Simulation summary

The reaction O-[C3H9Si]* + Ru(dmpd)2 → O-Ru(dmpd)* + [C3H9Si]dmpd (Ru(dmpd)2 = bis(2,4-dimethylpentadienyl)ruthenium) at a full inhibitor layer of (dimethylamino)trimethylsilane (bound by SiMe3(NMe2) + H* → SiC3H9* + C2H7N; 2.8 per nm²), less one molecule per cell, on amorphous SiO2 with 4.1 OH per nm² (1.45 nm² cell, gas at 10 Pa) was studied in transition-state theory on optB88-vdW//r2SCAN+rVV10 (remark: not checked against measurements; from a constrained structure, not a true saddle; one patch of a glass that a learned potential made; the slab has a lower form; with estimated vibrations), where its base-10 logarithm of the unimolecular rate constant from the adsorbed state in s⁻¹ at 250 °C equals -13.9.